Formula & Symmetry & Case & Method & Electron affinity (EA) [eV] & lab value \\
\hline
(1 0 0)-oriented tetragonal Bi2Ca4O surface & I4/mmm & thickness t = 9.4 Å & DFT-LDA & 2.4 & - \\
(11-20)-oriented trigonal Zn2SeTe surface & P3m1 & thickness t = 8.4 Å & PBE+D3(BJ) & 3.7 & - \\
(11-20)-oriented trigonal AlGa3N4 surface & P3m1 & thickness t = 6.3 Å & GGA-PBEsol & 3.9 & - \\
trigonal Pt2SnS6 & P-31m & freestanding sheet, 2-layer-thick film & optB88-vdW & 5.0 & - \\
(1 1 0)-oriented cubic AgBa2Sb surface & Fm-3m & thickness t = 11.6 Å & GGA-PBEsol & 2.7 & - \\
TiHfO4 & - & thin (100)-oriented layer, about 12 Å thick, orientation given in the ordered crystal's axes, with tellurium in place of the outermost oxygen & HSEsol & 4.2 & - \\
quartz (SiO2) & P3_121 & (0001) slab, thickness t = 5.4 Å & HSE06@PBE & 4.2 & SiO2 (amorphous): electron affinity 0.9 eV (298 K) \\
Al6As5P & P31m & (10-10) surface, 12.0 Å film & GGA-PBE & 3.8 & - \\